First-principles data

orthorhombic Al4 N3 P1 (Cmc21), N-site C (site 1 of 2), substituted fraction x = 1/18
functional: DFT (LDA)
remark: doubtful: it includes the strain energy of another functional's geometry
substitution energy: 4.6 eV

tetragonal Al1 La5 Mg4 (P4/mmm), (110)-oriented surface, 10.9-Å-thick slab
functional: DFT-PBEsol
calculated band gap: 0.0 eV

monoclinic Ge7 Si3 Sn6 (Pm), neutral Sn vacancy (site 2 of 6), 32-atom supercell
functional: MS0
calculated gap between filled and empty levels: 0.000 eV

V3Al (Cmmm)
functional: DFT-r2SCAN
density of states within about 0.2 eV of the Fermi level: 1.169 states/eV per atom
mean Fermi velocity: 2.755 10⁵ m/s

tetragonal O4 Ru1 Ta1 (I41md)
functional: DFT-PBEsol
density of states within about 0.4 eV of the Fermi level: 0.368 states/eV per atom
spin polarisation near the Fermi level: -0.78 %
largest spin moment on one atom: 0.416 μB

FeCo2Ni2 (P-1)
functional: EAM (force field)
volume: 11 Å³ per atom

hexagonal Cu1 Ge1 La3 S7 (P63)
functional: PBEsol0
calculated widest gap near the Fermi level: 3.294 eV
calculated gap between filled and empty levels: 3.294 eV
experimental value: band gap 2.57 eV (hexagonal, approximate)

tetragonal Ag4 Mg5 Pd1 (P4/mmm)
functional: rev-vdW-DF2
remark: doubtful: it includes the strain energy of another functional's geometry
energy of formation: -0.3 eV per atom